Computed values

Compound, Case, Functional, Remark, Change in electrostatic potential difference across the slab (vacuum above minus vacuum below) [mV], 2D switchable OOP polarization (half the absolute change in dipole moment per area) [pC/m]
a bilayer of GaSe-type In2SSe (Se-In-In-S from the bottom) on GaSe-type In2SSe (S-In-In-Se from the bottom) sliding from AbbA BccB to AbbA CaaC stacking, "sites lettered from the bottom, anions in capitals", HSE06-D3(BJ) on r2SCAN+rVV10 geometries, not checked against measurements, 11.5, 0.051
a bilayer of boron phosphide on MoSSe (Se-Mo-S from the bottom) sliding from AbA Bc to AbA Ca stacking, "sites lettered from the bottom, anions in capitals, strained to a common lattice", r2SCAN+rVV10, "not checked against measurements; only one of the two stackings is stable, so it can't switch", -9.0, 0.040
bilayer of H-WSTe (S-W-Te from the bottom) on H-WSTe (Te-W-S from the bottom) sliding from AbA BcB to AbA CaC stacking, "bottom-up stacking notation, uppercase anions", HSE06-D3(BJ) on r2SCAN+rVV10 geometries, not checked against measurements, 140.5, 0.622